Computed values

r²SCAN+rVV10 run on Tl3AmSe3 (space group #11) finished: bare plasma frequency ωpl = 1.06 eV, square root of the mean-square Fermi velocity = 1.96 ×10⁵ m/s, figure of merit ρ0λ = 93.9 ×10⁻¹⁶ Ω m², ωp,min = 0.38 eV, ωp,max = 1.74 eV, product of resistivity and electron mean free path along the most favourable axis = 36.9 ×10⁻¹⁶ Ω m²
r2SCAN meta-GGA run on Sc3Ni2Si3 (space group #63) finished: bare plasma frequency ωpl = 2.62 eV, square root of the mean-square Fermi velocity = 3.69 ×10⁵ m/s, figure of merit ρ0λ = 28.0 ×10⁻¹⁶ Ω m², ωp,min = 1.95 eV, ωp,max = 3.00 eV, product of resistivity and electron mean free path along the most favourable axis = 22.8 ×10⁻¹⁶ Ω m²
r2SCAN meta-GGA run on Zr3CoRh2 (space group #65) finished: bare plasma frequency ωpl = 3.91 eV, square root of the mean-square Fermi velocity = 4.03 ×10⁵ m/s, figure of merit ρ0λ = 14.2 ×10⁻¹⁶ Ω m², ωp,min = 3.43 eV, ωp,max = 4.28 eV, product of resistivity and electron mean free path along the most favourable axis = 12.3 ×10⁻¹⁶ Ω m²
r2SCAN meta-GGA run on Ca4Tl3Sn (space group #123) finished: bare plasma frequency ωpl = 5.98 eV, square root of the mean-square Fermi velocity = 9.34 ×10⁵ m/s, figure of merit ρ0λ = 13.2 ×10⁻¹⁶ Ω m², ωp,min = 5.63 eV, ωp,max = 6.14 eV, product of resistivity and electron mean free path along the most favourable axis = 12.5 ×10⁻¹⁶ Ω m²
r2SCAN meta-GGA run on Fe2RhPt4Cu (space group #99) finished: bare plasma frequency ωpl = 5.98 eV, square root of the mean-square Fermi velocity = 5.89 ×10⁵ m/s, figure of merit ρ0λ = 9.10 ×10⁻¹⁶ Ω m², ωp,min = 4.38 eV, ωp,max = 6.64 eV, product of resistivity and electron mean free path along the most favourable axis = 7.08 ×10⁻¹⁶ Ω m²
r2SCAN meta-GGA run on SrPd3As (space group P4/nmm) finished: bare plasma frequency ωpl = 3.24 eV, square root of the mean-square Fermi velocity = 4.02 ×10⁵ m/s, figure of merit ρ0λ = 20.4 ×10⁻¹⁶ Ω m², ωp,min = 3.19 eV, ωp,max = 3.32 eV, product of resistivity and electron mean free path along the most favourable axis = 17.2 ×10⁻¹⁶ Ω m²
r2SCAN meta-GGA run on Ti3GeN (space group #63) finished: bare plasma frequency ωpl = 3.25 eV, square root of the mean-square Fermi velocity = 3.40 ×10⁵ m/s, figure of merit ρ0λ = 16.6 ×10⁻¹⁶ Ω m², ωp,min = 2.21 eV, ωp,max = 4.48 eV, product of resistivity and electron mean free path along the most favourable axis = 9.31 ×10⁻¹⁶ Ω m²
r2SCAN meta-GGA run on Cr3Co3B8 (space group #25) finished: bare plasma frequency ωpl = 2.52 eV, square root of the mean-square Fermi velocity = 2.23 ×10⁵ m/s, figure of merit ρ0λ = 18.8 ×10⁻¹⁶ Ω m², ωp,min = 1.62 eV, ωp,max = 2.89 eV, product of resistivity and electron mean free path along the most favourable axis = 13.2 ×10⁻¹⁶ Ω m²